compound & system & theory & remark & result \\
\hline
polar orthorhombic ZrO₂ with Ce substituting for 12.5% of the cations & Zr₂₈Ce₄O₆₄ SQS (one configuration), (001) film strained biaxially by -2%, collective polarization reversal, o-t-o path & r2SCAN & not checked against measurements & transition-state energy for polarization switching, relative to the initial polar state 25.7 meV per formula unit; ΔE between final and initial polarization states, E_final − E_initial, with dopants kept on their original sites 4.4 meV per formula unit; Ps along c (ΔP/2) 51.9 μC/cm² \\
wurtzite GaN with Be on 25% of the cation sites and Hf on 25% of the cation sites & stress-free, one quasi-random Ga24Be12Hf12N48 cell, uniform polarization reversal through the layered hexagonal structure & r2SCAN & not checked against measurements & transition-state energy for polarization switching, relative to the initial polar state 223.2 meV per formula unit; ΔE between final and initial polarization states, E_final − E_initial, with dopants kept on their original sites 14.4 meV per formula unit; Ps along c (ΔP/2) 109.5 μC/cm² \\
wz-AlN alloyed with As at an anion fraction of 8.33% & Al₄₈N₄₄As₄ cell at zero stress, most favorable ferroelectric switching path found without constraints in 48 formula units & LDA & not checked against measurements & transition-state energy for polarization switching, relative to the initial polar state 85.4 meV per formula unit \\
wurtzite ZnO co-doped with Li (8.33% of cation sites) and Y (8.33% of cation sites) & zero stress, single Zn₄₀Li₄Y₄O₄₈ SQS, homogeneous polarization switching via the nonpolar h-BN-like phase & r²SCAN+rVV10 & not checked against measurements & transition-state energy for polarization switching, relative to the initial polar state 62.7 meV per formula unit; ΔE between final and initial polarization states, E_final − E_initial, with dopants kept on their original sites -4.4 meV per formula unit; Ps along c (ΔP/2) 74.1 μC/cm² \\
wurtzite AlN co-doped with Ca (16.7% of cation sites) and Hf (16.7% of cation sites) & ε = -2% (biaxial), (0001) film, Al₃₂Ca₈Hf₈N₄₈ SQS supercell, collective wurtzite-to-wurtzite inversion via the layered-hexagonal geometry & r2SCAN & not checked against measurements & transition-state energy for polarization switching, relative to the initial polar state 449.5 meV per formula unit; ΔE between final and initial polarization states, E_final − E_initial, with dopants kept on their original sites -14.0 meV per formula unit; Ps along c (ΔP/2) 123.4 μC/cm² \\
polar orthorhombic (Pca21) HfO2 with Y on 6.25% of the cation sites and compensating vacancies on 1.56% of the O sites & (001) film at -2% biaxial strain, one quasi-random Hf30Y2O63 cell, lowest unconstrained path found for polarization reversal in 32 formula units & PBEsol & not checked against measurements; the path passes a structure below both polar states & transition-state energy for polarization switching, relative to the initial polar state 28.1 meV per formula unit \\
polar orthorhombic (Pca21) HfO2 with Y on 12.5% of the cation sites and compensating vacancies on 3.12% of the O sites & (111) film at +2% biaxial strain, one quasi-random Hf28Y4O62 cell, uniform polarization reversal with the polar and spacer layers swapping roles & r2SCAN & not checked against measurements & transition-state energy for polarization switching, relative to the initial polar state 32.6 meV per formula unit; ΔE between final and initial polarization states, E_final − E_initial, with dopants kept on their original sites 29.8 meV per formula unit; Ps along c (ΔP/2) 35.9 μC/cm² \\
polar orthorhombic (Pca21) Hf0.5Zr0.5O2 with Ge on 6.25% of the cation sites and Ti on 6.25% of the cation sites & stress-free, one quasi-random Hf14Zr14Ge2Ti2O64 cell, uniform polarization reversal through the tetragonal structure & HSE06 on r²SCAN+rVV10 geometries & not checked against measurements & transition-state energy for polarization switching, relative to the initial polar state 19.2 meV per formula unit \\
wurtzite GaN with Zn on 8.33% of the cation sites and Ge on 8.33% of the cation sites & stress-free, one quasi-random Ga40Zn4Ge4N48 cell, uniform polarization reversal through the layered hexagonal structure & HSE06 on r²SCAN+rVV10 geometries & not checked against measurements & transition-state energy for polarization switching, relative to the initial polar state 456.6 meV per formula unit \\
wurtzite GaN with In on 16.7% of the cation sites & (0001) film at +2% biaxial strain, one quasi-random Ga40In8N48 cell, lowest unconstrained path found for polarization reversal in 48 formula units & HSE06 on r²SCAN+rVV10 geometries & not checked against measurements & transition-state energy for polarization switching, relative to the initial polar state 100.3 meV per formula unit \\
polar orthorhombic (Pca21) Hf0.75Zr0.25O2 with Ga on 12.5% of the cation sites and compensating vacancies on 3.12% of the O sites & stress-free, one quasi-random Hf21Zr7Ga4O62 cell, uniform polarization reversal with the polar and spacer layers swapping roles & HSE06 on r²SCAN+rVV10 geometries & not checked against measurements & transition-state energy for polarization switching, relative to the initial polar state 62.8 meV per formula unit \\
wurtzite ZnO containing 8.33 at.% calcium relative to total cations & (0001)-oriented film at +2% biaxial strain, single Zn₄₄Ca₄O₄₈ special quasirandom structure, lowest unconstrained polarization-switching path found for 48 formula units & HSE06 on r²SCAN+rVV10 geometries & not checked against measurements & transition-state energy for polarization switching, relative to the initial polar state 43.1 meV per formula unit \\
Mg-substituted polar orthorhombic Hf₀.₂₅Zr₀.₇₅O₂ with Mg on 3.12% of cation sites and 1.56% of the O sites vacant to compensate it & zero external stress, single Zr₂₄Hf₇MgO₆₃ SQS cell, concerted ferroelectric switching by O migration across the cation layers via Pbcm & HSE06 on r²SCAN+rVV10 geometries & not checked against measurements & transition-state energy for polarization switching, relative to the initial polar state 161.9 meV per formula unit \\
In-substituted polar orthorhombic ZrO₂ with In on 6.25% of cation sites and 1.56% of the O sites vacant to compensate it & uniform switching with polar-spacer interchange, (111) film, ε_biax = -2%, one quasirandom Zr₃₀In₂O₆₃ cell & PBEsol & not checked against measurements & transition-state energy for polarization switching, relative to the initial polar state 27.7 meV per formula unit; ΔE between final and initial polarization states, E_final − E_initial, with dopants kept on their original sites 15.1 meV per formula unit; Ps along c (ΔP/2) 52.8 μC/cm² \\
Al/Mo co-substituted Pca2₁ HfO₂ (Al on 6.25% of cation sites, Mo on 3.12% of cation sites) & zero external stress, single Hf₂₉Al₂MoO₆₄ SQS cell, concerted ferroelectric switching by O migration across the cation layers via Pbcm & LDA & not checked against measurements & transition-state energy for polarization switching, relative to the initial polar state 155.4 meV per formula unit; ΔE between final and initial polarization states, E_final − E_initial, with dopants kept on their original sites 11.3 meV per formula unit; Ps along c (ΔP/2) 73.0 μC/cm² \\
o-Hf₀.₅Zr₀.₅O₂ (Pca2₁, polar) & Hf₁₆Zr₁₆O₆₄ SQS (one configuration), (011) film strained biaxially by 0%, collective polarization reversal, o-t-o path & r2SCAN & not checked against measurements & transition-state energy for polarization switching, relative to the initial polar state 62.3 meV per formula unit; Ps along c (ΔP/2) 52.0 μC/cm² \\
o-ZrO₂ (Pca2₁, polar) & (011)-oriented film at -1% biaxial strain, lowest unconstrained polarization-switching path found for 32 formula units & r2SCAN & not checked against measurements & transition-state energy for polarization switching, relative to the initial polar state 32.5 meV per formula unit \\
wurtzite AlN with Mg on 25% of the cation sites and Ta on 12.5% of the cation sites & (0001) film at -3% biaxial strain, one quasi-random Al30Mg12Ta6N48 cell, uniform polarization reversal through the layered hexagonal structure & HSE06 on r²SCAN+rVV10 geometries & not checked against measurements & transition-state energy for polarization switching, relative to the initial polar state 455.4 meV per formula unit \\
wurtzite-phase Al₀.₇₅Sc₀.₂₅N in which 4.17% of the anions are replaced by carbon and 4.17% by oxygen & zero external stress, single Al₃₆Sc₁₂C₂N₄₄O₂ SQS cell, lowest-lying free (unconstrained) switching path found, 48-f.u. cell & r2SCAN & not checked against measurements & transition-state energy for polarization switching, relative to the initial polar state 61.9 meV per formula unit \\
Sc-substituted polar orthorhombic Hf₀.₂₅Zr₀.₇₅O₂ with Sc on 12.5% of cation sites and 3.12% of the O sites vacant to compensate it & fully relaxed, one Zr₂₁Hf₇Sc₄O₆₂ SQS, uniform switching through the tetragonal P4_2/nmc structure & r2SCAN & not checked against measurements; probably an upper bound & transition-state energy for polarization switching, relative to the initial polar state 16.6 meV per formula unit \\
wurtzite GaN co-doped with Be (16.7% of cation sites) and Si (16.7% of cation sites) & zero stress, single Ga₃₂Be₈Si₈N₄₈ SQS, homogeneous polarization switching via the nonpolar h-BN-like phase & HSE06 on r²SCAN+rVV10 geometries & not checked against measurements & transition-state energy for polarization switching, relative to the initial polar state 485.7 meV per formula unit \\
polar orthorhombic (Pca21) HfO2 with Eu on 6.25% of the cation sites and compensating vacancies on 1.56% of the O sites & stress-free, one quasi-random Hf30Eu2O63 cell, uniform polarization reversal through the tetragonal structure & PBEsol & not checked against measurements; the tetragonal structure is distorted & transition-state energy for polarization switching, relative to the initial polar state 65.3 meV per formula unit; ΔE between final and initial polarization states, E_final − E_initial, with dopants kept on their original sites 23.1 meV per formula unit; Ps along c (ΔP/2) 49.3 μC/cm² \\
wurtzite AlN doped with Zr (6.25% of cation sites), charge-compensated by cation vacancies (2.08% of cation sites) & ε = -2% (biaxial), (0001) film, Al₄₄Zr₃N₄₈ SQS supercell, collective wurtzite-to-wurtzite inversion via the layered-hexagonal geometry & r2SCAN & not checked against measurements & transition-state energy for polarization switching, relative to the initial polar state 476.8 meV per formula unit; ΔE between final and initial polarization states, E_final − E_initial, with dopants kept on their original sites 0.2 meV per formula unit; Ps along c (ΔP/2) 136.4 μC/cm² \\
polar orthorhombic (Pca21) HfO2 with In on 6.25% of the cation sites and compensating vacancies on 1.56% of the O sites & (111) film at -2% biaxial strain, one quasi-random Hf30In2O63 cell, uniform polarization reversal with oxygen crossing the cation planes, through Pbcm & r2SCAN & not checked against measurements & transition-state energy for polarization switching, relative to the initial polar state 171.9 meV per formula unit; ΔE between final and initial polarization states, E_final − E_initial, with dopants kept on their original sites 9.4 meV per formula unit; Ps along c (ΔP/2) 68.1 μC/cm² \\
cation-deficient wurtzite Al₀.₇₅Sc₀.₂₅N with 2.08% of cation sites vacant to compensate O on 6.25% of anion sites & (0001)-oriented film at +1% biaxial strain, single Al₃₅Sc₁₂N₄₅O₃ special quasirandom structure, lowest unconstrained polarization-switching path found for 48 formula units & r²SCAN+rVV10 & not checked against measurements & transition-state energy for polarization switching, relative to the initial polar state 63.4 meV per formula unit \\
Mg/Nb co-substituted Pca2₁ ZrO₂ (Mg on 3.12% of cation sites, Nb on 6.25% of cation sites) & zero external stress, single Zr₂₉Nb₂MgO₆₄ SQS cell, concerted ferroelectric switching by O migration across the cation layers via Pbcm & r²SCAN+rVV10 & not checked against measurements & transition-state energy for polarization switching, relative to the initial polar state 123.7 meV per formula unit; ΔE between final and initial polarization states, E_final − E_initial, with dopants kept on their original sites -1.6 meV per formula unit; Ps along c (ΔP/2) 67.4 μC/cm² \\
Tb-substituted polar orthorhombic HfO₂ with Tb on 6.25% of cation sites and 1.56% of the O sites vacant to compensate it & fully relaxed, one Hf₃₀Tb₂O₆₃ SQS, uniform switching through the tetragonal P4_2/nmc structure & LDA & not checked against measurements; the tetragonal structure is distorted & transition-state energy for polarization switching, relative to the initial polar state 61.4 meV per formula unit; ΔE between final and initial polarization states, E_final − E_initial, with dopants kept on their original sites 19.2 meV per formula unit; Ps along c (ΔP/2) 51.7 μC/cm² \\
polar orthorhombic (Pca21) Hf0.5Zr0.5O2 with uncompensated vacancies on 3.12% of the O sites & (111) film at +2% biaxial strain, one quasi-random Hf16Zr16O62 cell, uniform polarization reversal through the tetragonal structure & r2SCAN & not checked against measurements; the tetragonal structure is distorted & transition-state energy for polarization switching, relative to the initial polar state 50.5 meV per formula unit; ΔE between final and initial polarization states, E_final − E_initial, with dopants kept on their original sites -3.6 meV per formula unit; Ps along c (ΔP/2) 47.8 μC/cm² \\
wurtzite AlN co-doped with Sr (8.33% of cation sites) and Sn (8.33% of cation sites) & zero external stress, single Al₄₀Sr₄Sn₄N₄₈ SQS cell, lowest-lying free (unconstrained) switching path found, 48-f.u. cell & r2SCAN & not checked against measurements & transition-state energy for polarization switching, relative to the initial polar state 66.5 meV per formula unit \\
wurtzite AlN with As on 2.08% of the anion sites & stress-free, Al48N47As cell, uniform polarization reversal through the layered hexagonal structure & LDA & not checked against measurements & transition-state energy for polarization switching, relative to the initial polar state 215.9 meV per formula unit; ΔE between final and initial polarization states, E_final − E_initial, with dopants kept on their original sites 0.0 meV per formula unit; Ps along c (ΔP/2) 134.1 μC/cm² \\
Sr-substituted polar orthorhombic Hf₀.₇₅Zr₀.₂₅O₂ with Sr on 3.12% of cation sites and 1.56% of the O sites vacant to compensate it & fully relaxed, one Hf₂₃Zr₈SrO₆₃ SQS, uniform switching through the tetragonal P4_2/nmc structure & r2SCAN & not checked against measurements & transition-state energy for polarization switching, relative to the initial polar state 65.2 meV per formula unit; ΔE between final and initial polarization states, E_final − E_initial, with dopants kept on their original sites 27.4 meV per formula unit; Ps along c (ΔP/2) 47.5 μC/cm² \\
polar orthorhombic (Pca21) ZrO2 with Sr on 3.12% of the cation sites and Mo on 3.12% of the cation sites & stress-free, one quasi-random Zr30SrMoO64 cell, lowest unconstrained path found for polarization reversal in 32 formula units & PBEsol & not checked against measurements & transition-state energy for polarization switching, relative to the initial polar state 15.7 meV per formula unit \\